Calculated properties

PBEsol predicts that Mn2 S4 Sn1 (Cmmm) has an E$_f$ of -0.48 eV per atom.

LDA gives AuBiOSe (Cmme) (remark: doubtful: it includes the strain energy of another functional's geometry) an E$_f$ of -0.73 eV per atom.

r2SCAN gives Bi1 Rh1 S1 (P2$_1$3) an E$_f$ of -0.51 eV per atom.

r2SCAN predicts that CdBeSe2 (I-42d) has an E$_f$ of -0.82 eV per atom.

LDA gives Al2 As1 P1 (R$\bar{3}$m) an E$_f$ of -0.33 eV per atom.

optPBE-vdW gives Au1 Cu2 In2 Sb1 (R$\bar{3}$m) an E$_f$ of -0.04 eV per atom.

LDA gives InGaAl4P2Sb4 (Cm) (remark: doubtful: it includes the strain energy of another functional's geometry) an E$_f$ of -0.22 eV per atom.

r2SCAN predicts that V4Co4Si3Ge (P-43m) has an E$_f$ of -0.50 eV per atom.

r2SCAN predicts that Ge2 O8 Ta1 Y1 (I$\bar{4}$m2) has an E$_f$ of -2.59 eV per atom.

HSE06 gives Bi1 La1 O6 Zr1 (P312) an E$_f$ of -2.46 eV per atom.

LDA predicts that Bi2 Mg1 Sn1 (I$\bar{4}$2d) (remark: doubtful: it includes the strain energy of another functional's geometry) has an E$_f$ of 0.03 eV per atom.

PBEsol gives TlMgGaI2Br4 (C2) an E$_f$ of -1.04 eV per atom.

SevenNet-l3i5 (machine-learned potential) gives Au2ZrAl (P4/mmm) an E$_f$ of -0.49 eV per atom.

BEEF-vdW gives Br5 N2 P1 (P1) an E$_f$ of -0.37 eV per atom.

HSE06+D3(BJ) gives Bi1 Se3 Si1 (P$\bar{3}$1m) an E$_f$ of -0.46 eV per atom.

r2SCAN+D3(BJ) gives La2InAl (P4/mmm) an E$_f$ of -0.51 eV per atom.

PET-OMat-S (machine-learned potential) predicts that MoAl2 (Cmmm) has an E$_f$ of -0.18 eV per atom.

r2SCAN predicts that Cu2HgO4 (I41/amd) has an E$_f$ of -0.52 eV per atom.

RPA@r2SCAN predicts that Br1 Cl2 Rb1 (R$\bar{3}$m) (remark: doubtful: it includes the strain energy of another functional's geometry) has an E$_f$ of -1.24 eV per atom. As measured, Br1 Cl2 Rb1 (phase not stated) has a formation enthalpy of -116.2 kcal/mol, or -1.26 eV/atom (298 K).

rev-vdW-DF2 gives Mg1 S3 Sr2 (P$\bar{3}$m1) an E$_f$ of -2.04 eV per atom.

PBEsol predicts that Ag2 Mg1 S4 Sn1 (P$\bar{4}$2m) has an E$_f$ of -0.53 eV per atom.

r2SCAN predicts that AlGa3Sb3P (R3m) has an E$_f$ of -0.27 eV per atom.

PET-OMAD-S (machine-learned potential) gives Ru3 Sc1 Ta2 (P4/mmm) an E$_f$ of -0.51 eV per atom.

r2SCAN gives Ge1 Hf1 O8 Si2 (Cmm2) an E$_f$ of -2.77 eV per atom.

PBEsol gives Hf3 Mo2 N6 Zr1 (P$\bar{6}$m2) an E$_f$ of -1.27 eV per atom.

r2SCAN+D4 predicts that Zn4SSe2Te (P-4m2) has an E$_f$ of -0.79 eV per atom.

r2SCAN+D3(BJ) gives LaSBr (P4/nmm) an E$_f$ of -2.55 eV per atom.

LDA predicts that FeNi2HgN (P4/mmm) (remark: doubtful: it includes the strain energy of another functional's geometry) has an E$_f$ of -0.14 eV per atom.

PBEsol predicts that InGaSSe2 (Cc) has an E$_f$ of -0.55 eV per atom.

r2SCAN+rVV10 predicts that RaPbSO6 (P312) has an E$_f$ of -1.51 eV per atom.

PET-OMAD-S (machine-learned potential) gives Li4 P2 Sr1 (R$\bar{3}$m) an E$_f$ of -0.85 eV per atom.

WC predicts that Ag1 Ga1 V2 (P4/mmm) (remark: doubtful: it includes the strain energy of another functional's geometry) has an E$_f$ of 0.05 eV per atom.